DFT results

Calculations on MgAl<sub>3</sub> (space group Cmmm) (+3% biaxial strain in the (001) plane) with DFT (PBEsol) yield a unit cell dimension a of 5.990 Å, a b lattice parameter of 8.408 Å, a cell parameter along the c axis of 2.853 Å, a theoretical density of 2.433 g/cc, an average nearest-neighbor distance ⟨d<sub>NN</sub>⟩ of 2.853 Å and a shortest Mg–X distance (X in the first shell) of 2.853 Å. With rigid-ion Morse (force field), we obtain for TiZr<sub>3</sub>O<sub>8</sub> (space group I4/mmm) (at 6 GPa) a volume per atom of 10.6 A^3/atom.